monoclinic FrS₂AtO₈ [No. 12] was studied in r²SCAN, where its distance to the next valence band equals 0.45 eV.